formula; space group; case; functional; remark; net magnetization [μ_B/atom]
Co2MnB4; Immm, No. 71; up-up-down-down spin configuration; DFT (PBEsol); -; 0.00
Ga6Ni5Mn; Immm, No. 71; -; HSE03; not the ground state; 0.31
ZnCo3Mn5Ta3; P3m1, No. 156; -; DFT (r2SCAN); doubtful; 0.21
Ga2Al3MnY3; P-62m, No. 189; -; optPBE-vdW; -; 0.29
Cr2Mg2O7; C2/m, No. 12; parallel magnetic moments; DFT (LDA); -; 0.18
GeTiSe3; R-3, No. 148; under 4.5 GPa; DFT (LDA); -; 0.00
CrMo2HfN4; P3m1, No. 156; -; v2-sregTM; -; 0.31
MnF2; I4/mmm, No. 139; -; DFT (PBEsol); -; 0.00
CoPtFe5Mn; Amm2, No. 38; -; GAM; -; 2.51
InRh2Mn; P4/mmm, No. 123; ε_biax = +2% in the (001) plane; optB86b-vdW; -; 1.08
RhRuSr8O12; R-3, No. 148; -; DFT (PBEsol); -; 0.14
Fe6TaTi5; Immm, No. 71; -; DFT (PBEsol); -; 0.02